Calculated properties

When a free-standing (011) film of 8 cation layers cut from polar orthorhombic (Pca21) Hf0.5Zr0.5O2 (polar axis c, Hf and Zr in alternate planes, with 1 × (F⁻ added on the positive face and O replaced by F on the negative face) per 37 Å² cell) is calculated with r2SCAN+rVV10 (remark: not checked against measurements), the ⟨d_bond⟩ in cation layer 7 from the P+ face is 2.142 Å and the ⟨d_bond⟩ in cation layer 8 from the P+ face is 2.080 Å. When a free-standing (011) film of 12 cation layers cut from polar orthorhombic (Pca21) HfO2 (polar axis c, 1×2 cell, with 1 × (O²⁻ added on the positive face and O²⁻ taken off on the negative face) per 74 Å² cell) is calculated with r2SCAN+rVV10 (remark: not checked against measurements), the ⟨d_bond⟩ in cation layer 7 from the P+ face is 2.132 Å, the ⟨d_bond⟩ in cation layer 8 from the P+ face is 2.131 Å, the ⟨d_bond⟩ in cation layer 9 from the P+ face is 2.130 Å, the ⟨d_bond⟩ in cation layer 10 from the P+ face is 2.127 Å, the ⟨d_bond⟩ in cation layer 11 from the P+ face is 2.125 Å and the ⟨d_bond⟩ in cation layer 12 from the P+ face is 2.058 Å. When an unsupported 8-cation-layer (101) slab cleaved from ferroelectric o-ZrO2 (Pca21) (P ∥ c, 3 HF(ads) per face, 37 Å² cell) is calculated with r2SCAN+rVV10 (remark: not checked against measurements; it may have no barrier to the lower form; only metastable), the ⟨d_bond⟩ in cation layer 7 from the P+ face is 2.156 Å and the ⟨d_bond⟩ in cation layer 8 from the P+ face is 2.085 Å.